With r²SCAN+U, we obtain for Cu₃YO₄ [Pm3̄n, #223] a total magnetic moment per atom of 0.25 Bohr magnetons per atom.

Calculations on CuBr₂ [C2/m, #12] with r²SCAN+U+rVV10 yield a total magnetic moment per atom of 0.00 Bohr magnetons per atom.

Calculations on AlVTi₂ [Fm3̄m, #225] with r2SCAN yield a total magnetic moment per atom of 0.44 Bohr magnetons per atom.

With r2SCAN, we obtain for ScFeRh2Sb2 [Pmn21] a total magnetic moment per atom of 0.51 Bohr magnetons per atom.

Calculations on C₁₀H₈Br₂Cl₂CuN₂ [P2₁/c, #14] with r²SCAN+rVV10 yield a total magnetic moment per atom of 0.00 Bohr magnetons per atom.

Calculations on V₄SrO₁₀ [Cm, #8] with r²SCAN+U yield a total magnetic moment per atom of 0.13 Bohr magnetons per atom.

Calculations on Ni₃CoCa₂Ge₄ [P4̄m2, #115] with r2SCAN yield a total magnetic moment per atom of 0.00 Bohr magnetons per atom.

Calculations on V₄InCuS₈ [I4̄m2, #119] with r2SCAN yield a total magnetic moment per atom of 0.00 Bohr magnetons per atom.